r2SCAN+rVV10 predicts that a surface O atom (bonded to H and Ta, and to Ta of the adsorbate; level with the adsorbate-free surface's top heavy atom) beside the adsorbed product of the step O-Ta(NMe2)4* + H2O → O-Ta(NMe2)3(OH)* + HNMe2 (earlier: Ta(NMe2)5 binds at O-H and loses NMe2 as HNMe2) on amorphous Ta₂O₅ surface with OH at an areal density of 4.7 nm⁻² (surface coverage 0.79 nm⁻²) (remark: one small patch, and a learned potential made the glass; the surface is metastable, as it has a lower form; the product may have lower forms) has an O–H bond length of 0.96 Å, an O–Ta bond length of 2.08 Å and a length of the O-Ta bond to the adsorbed species of 2.27 Å.